Simulation summary

GGA-PBEsol run on PbZn4Se5 in Imm2 (remark: without LO-TO splitting) finished: highest-frequency Γ mode without LO–TO splitting = 222 cm-1
PET-OMAD-S (machine-learned potential) run on SnPbGe4 in Imm2 finished: G_VRH = 19.55 GPa, Young's modulus (Voigt–Reuss–Hill average) = 51.76 GPa, ν_VRH = 0.324, longitudinal sound speed in the polycrystalline material = 3.466 km/s, polycrystalline transverse sound velocity = 1.769 km/s, Debye temperature derived from elastic moduli = 195.9 K
HSE run on Sr2PbSiCl2 in C2/c finished: G_VRH = 10.37 GPa, Young's modulus (Voigt–Reuss–Hill average) = 27.24 GPa, largest normal-mode wavenumber at the simulation cell's Brillouin-zone center = 323.0 cm-1, ν_VRH = 0.313, longitudinal sound speed in the polycrystalline material = 3.011 km/s, polycrystalline transverse sound velocity = 1.572 km/s
r²SCAN run on Mn6SiGe2 in P-62m finished: K_0 = 129 GPa
WC run on ordered Mg0.25Hg0.75S0.5Se0.5 in R3m finished: E_form = -0.54 eV/atom
r2SCAN+D3(BJ)-ATM run on silver aluminium telluride in R-3m (remark: without LO-TO splitting) finished: highest-frequency Γ mode without LO–TO splitting = 312 cm-1
GGA-PBEsol run on MgMnSn in P4/nmm finished: E_form = -0.02 eV/atom
PET-OMat-S (machine-learned potential) run on ordered Sn0.5Ge0.5S0.75Se0.25 in Cm, (001)-plane biaxial strain: +1% (remark: without LO-TO splitting) finished: highest-frequency Γ mode without LO–TO splitting = 238 cm-1
r²SCAN run on AgPN2 in I-42d, external pressure of 4 GPa finished: calculated lowest direct bandgap = 3.189 eV
HSE run on TiNiCuAl in F-43m, external pressure of 12 GPa finished: calculated bandgap energy = 0.00 eV
AM05 run on Hf2Mn in I4/mmm finished: average DOS within approximately ±0.2 eV of the Fermi level = 1.442 states/eV per atom, average v_F = 2.433 10⁵ m/s
AM05 run on Hf2SnSb3 in P-4m2, (100) biaxial strain, ε_∥ = +2.25%, ε_⊥ = 0 finished: average DOS within approximately ±0.2 eV of the Fermi level = 0.411 states/eV per atom